As₂Se₃ with an amorphous structure, reaction As-As + H2O → As-OH + H-As of one molecule with one As-As bond, at one 2.55 Å bond picked as typical, with the attacked As bonded to 2 Se and 1 As, and the leaving As to 2 Se and 1 As at angles of 101° and 103° to the bond, before the molecule comes by r2SCAN+rVV10 (remark: a learned potential made the glass) -> QTAIM charge of the attacked As center 0.38 e, net Bader charge on the departing As 0.30 e